DFT results

hybrid DFT (HSE06) gives a Be-for-As substitution (Be_As) in As₂Se₃ in C2/m, monoclinic (at the 4i position with 6 Se nearest neighbours at 2.68 Å on average) a distance from the Be atom to its nearest neighbour, Se (charge +1) of 2.18 Å, a displacement of the Be atom from the lattice site (charge +1) of 0.68 Å, a distance from the Be atom to its nearest neighbour, Se (charge -1) of 2.23 Å and a displacement of the Be atom from the lattice site (charge -1) of 0.65 Å.